Calculated properties

HSE predicts that interstitial Ti in cubic Sc2O3 [Ia-3] (remark: a lower state may be missing; less sure for a partly filled d or f shell; the host's gap may be too narrow; this method missed its lab check) has a transition level above valence band (+1/0) of 5.07 eV, a transition level below conduction band (+1/0) of 0.65 eV, a transition level above valence band (0/-1) of 5.46 eV and a transition level below conduction band (0/-1) of 0.25 eV.
r2SCAN+rVV10 gives the reaction Si-H + H2 → Si-H + H2 of one molecule with one Si-H bond in amorphous hydrogenated silicon carbonitride (a-SiCN:H) containing 21 at.% hydrogen (Si$_{46}$N$_{32}$C$_{26}$H$_{28}$ model) (cleavage of one 1.49 Å bond chosen for a low-lying transition state, between an attacked Si bonded to 1 H, 1 N and 2 C and a leaving H bonded to 1 Si) (remark: the glass is a bond-switching model; this glass's gap and easiest reactions may be those of defects; an exchange, so it measures only a rearrangement of the glass) a zero-point correction to the reaction energy (from the free gas and the empty glass, with the by-product removed to the gas) of 0.00 eV.
HSE06 on r2SCAN geometries gives a Zn atom (bonded to 4 O at 1.96 to 2.04 Å) in amorphous gallium zinc oxide with an atomic Ga:Zn ratio of 1:5 (quenched sample no. 7, free of defects) (remark: such values missed their lab check; a learned potential made the glass) a quadrupole coupling C_Q of ⁶⁷Zn of 16.6 MHz.
LAK on r2SCAN geometries predicts that an O atom (bonded to 1 Ga and 3 Zn; 3.67 Å from the defect) at interstitial H (charge +1; as a hydroxyl; nearest metals Ga at 2.3 Å, Ga at 2.4 Å, Ga at 2.7 Å, Ga at 3.0 Å and Ga at 3.0 Å) in amorphous In-Ga-Zn oxide (In:Ga:Zn = 1:4:1) (remark: such values missed their lab check; a learned potential made the glass; the sign means little, as η is near 1) has a quadrupole coupling C_Q of ¹⁷O of 3.28 MHz.
r²SCAN predicts that tungsten at the hafnium position next to lanthanum at the hafnium position (W$_{Hf}$–La$_{Hf}$) in HZO [Pc] (polar orthorhombic phase, Hf and Zr in alternate (001) planes, charge +1, atom: W with 7 O at 1.81 to 2.23 Å, part of the defect) has a Bader charge of W (ground state) of 3.04 e.
a mean-field microkinetic model on RPBE//rev-vdW-DF2 (worse than guessing on published processes) gives thermal ALD of CuAl on Al/Cu-terminated η2-CuAl(001) (axes b < c < a) from Cu(P(CH3)3)Cp, then AlCl3, then H2 (doses: 10 Pa for 2 s then 100 Pa for 10 s then 100 Pa for 10 s, with 5 s purges) (remark: this model missed its lab check; the precursor already loosens a ligand as it lands; the model has no sink for the precursor's carbon, so any that stays limits growth; saturation is unsure, as dense layers rebuild the surface; no growth of CuAl; that may be false, as this functional puts deposition too far uphill; not yet steady) a net Al growth per cycle (100 °C) of 0.00 atoms/nm² and a net Cu growth per cycle (100 °C) of 0.054 atoms/nm².
ωB97M-V/SMD//B3LYP-D4 with no outer waters gives [Ba(C$_5$H$_7$O$_2$)(H$_2$O)$_7$]⁺(aq) (distorted capped square antiprismatic, singlet, ligand bound by 2 carbonyl O; ligand, in any protonation state: acetylacetonate) a Wiberg bond order from Ba to the ligand's carbonyl O of 0.05 and a highest Wiberg bond order from Ba to water of 0.04.
ωB97M-V//r2SCAN+rVV10 predicts that the reaction Li(CH3COO)* → Li vacancy + Li(CH3COO)(g) at a top Li atom (originally bonded to 5 F) on LiF(100) (1.18 nm² cell) (remark: not checked against measurements) has a desorption energy of the etch product of 3.14 eV.
binary-encounter-Bethe (BEB) theory on G0W0 levels//ωB97X-D3(BJ) gives gaseous GeCl3(OPh) (name: trichloro(phenoxy)germane) (remark: not checked against measurements) an electron-impact ionization rate coefficient (Maxwellian electrons, kT = 2 eV) of 6.3e-16 m³/s, an electron-impact ionization rate coefficient (Maxwellian electrons, kT = 3 eV) of 5.3e-15 m³/s, an electron-impact ionization rate coefficient (Maxwellian electrons, kT = 5 eV) of 3.5e-14 m³/s and an electron-impact ionization rate coefficient (Maxwellian electrons, kT = 10 eV) of 1.9e-13 m³/s.
binary-encounter-Bethe (BEB) theory on Hartree-Fock orbitals with an ωB97M-V threshold predicts that gaseous SbCl2(OSiMe3) (name: dichloro(trimethylsiloxo)antimony) (remark: this method missed its lab check) has a peak total electron-impact ionization cross section of 23.0 Å².
optB88-vdW on rev-vdW-DF2 geometries predicts that an ordered monolayer of the thiol C6HF5S (R-SH → RS* + ½ H2, R = pentafluorophenyl) on clean TiN(100) surface (packing density 3.74 molecules/nm², 2 per supercell) (remark: not checked against measurements; noisy by about 0.05 eV) has a work function of the uncoated surface of 3.20 eV.
rev-vdW-DF2 predicts that H$_2$* → 2 H* on ethylbenzene-precovered Mo(321) (1.8 PhEt nm⁻²) (1.67 nm² cell, PhEt: ethylbenzene) (remark: this method missed its lab check on clean surfaces' barriers; the clean surface's cell may differ in width) has an energy of the transition state less that on the clean surface, both relative to the gas of 0.09 eV.